Calculated properties

formula	space group	case	functional	remark	highest zone-center phonon frequency [cm-1]
Cs2AlCl5	I4mm	-	r2SCAN	without LO-TO splitting	446
Sc2YGaN4	R3m	-	PBEsol	without LO-TO splitting	630
Sr4Sb2O	I4mm	-1% uniaxial strain along [001]	PBEsol	without LO-TO splitting	294
Ca3PdAs4	Immm	-	PET-OMAD-S (machine-learned potential)	without LO-TO splitting	269